Computed values

When a (110) film of AlAs (about 14 Å thick, with N for the outermost As) is calculated with DFT (PBE), the work function Φ is 4.6 eV.

When a sheet of TaSn2S5Se is calculated with r2SCAN meta-GGA (remark: doubtful), the work function Φ is 5.8 eV.

We ran optB86b-vdW on the (1 0 0) surface of PdSeS (#29) (11.4 Å film) and found that its work function Φ is 5.3 eV.

When the (110) surface of rock-salt HfN (Fm-3m) (8.0 Å film) is calculated with DFT (PBE), the work function Φ is 3.7 eV. As measured, HfN (Fm-3m) has a work function of 3.7 eV.